Computed values

When a surface O atom (bonded to H and 2 Al, and to Si of the adsorbate; level with the adsorbate-free surface's top heavy atom) beside the adsorbed product of the step O-H* + O-SiCl3* → (O)2SiCl2* + HCl (earlier: SiCl4 binds at O-H and loses Cl as HCl) on hydroxylated α-Al2O3(0001), with 15.3 bridging OH per nm² (coverage 0.73 per nm²) is calculated with r²SCAN on r²SCAN+rVV10 geometries (remark: the product may have lower forms), the Bader charge of O (ground state) is -1.50 e and the Bader charge of O (with the core hole, counting its charge) is -1.00 e.
We ran r²SCAN on r²SCAN+rVV10 geometries on a surface O atom (bonded to Hf, and to Hf of the adsorbate; 0.7 Å above the adsorbate-free surface's top heavy atom) beside the adsorbed product of the step O-H* + (O)2Hf(NMe2)2* → (O)3Hf(NMe2)* + HNMe2 (earlier: Hf(NMe2)4 binds at O-H and loses NMe2 as HNMe2, then the grafted group loses NMe2 as HNMe2 to another O-H) on hydroxylated monoclinic HfO$_2$ (001) facet with 7.6 μ-OH groups per nm² (adsorbate coverage of 0.95 per nm²) (remark: the product may have lower forms) and found that its Bader charge of O (ground state) is -1.24 e and its Bader charge of O (with the core hole, counting its charge) is -0.74 e.
When the Ga$_{\mathrm{Zr}}$-V$_{\mathrm{O}}$ associate in monoclinic ZrO$_2$ [P2$_1$/c] (defect charge -3, O site with CN = 3, host d(O–Zr) = 2.05–2.16 Å) is calculated with r²SCAN, the Bader charge of O (one atom 3.1 Å from the defect's centre) is -1.38 e, the Bader charge of O (one atom 3.2 Å from the defect's centre) is -1.32 e, the Bader charge of O (one atom 3.3 Å from the defect's centre, the lower in value of 2 sorts there) is -1.40 e, the Bader charge of O (mean over 3 atoms 3.3 Å from the defect's centre, the higher in value of 2 sorts there) is -1.32 e, the Bader charge of O (mean over 2 atoms 3.5 Å from the defect's centre) is -1.31 e and the Bader charge of Zr (one atom 3.7 Å from the defect's centre) is 2.47 e.
We ran r²SCAN on r²SCAN+rVV10 geometries on a surface O atom (bonded to H and 2 La, and to Zr of the adsorbate; level with the adsorbate-free surface's top heavy atom) beside the adsorbed product of the step O-H* + O-Zr(NEtMe)3* → (O)2Zr(NEtMe)2* + HNEtMe (earlier: Zr(NEtMe)4 binds at O-H and loses NEtMe as HNEtMe) on hexagonal La$_2$O$_3$(0001) hydroxylated to 10.0 OH groups/nm² (adsorbate coverage of 0.83 per nm²) (remark: one of several forms of this termination; the surface is metastable, as it has a lower form; the product may have lower forms) and found that its Bader charge of O (ground state) is -1.35 e.
We ran r²SCAN on r²SCAN+rVV10 geometries on a surface O atom (bonded to Si, and to In of the adsorbate; 1.2 Å below the adsorbate-free surface's top heavy atom) beside reacted InMe3 (split into C2H6In (on O) and C2H6 (with CH3 from the slab, with no bond to the surface)) on SiO$_2$(101) (α-cristobalite, 4.9 OCH$_3$ nm⁻²) (adsorbate coverage of 0.61 per nm²) (remark: other products may be lower) and found that its Bader charge of O (ground state) is -1.50 e and its Bader charge of O (with the core hole, counting its charge) is -0.85 e.